At the r2SCAN meta-GGA level, Co1 Lu1 Si1 [Pnma] shows a largest local moment of 0.84 μB, a spontaneous magnetization of 0.00 T, a magnitude of the spin polarisation P at the Fermi energy of 0.0 % and an E(lowest non-FM order) − E(FM) of -19 meV per magnetic atom.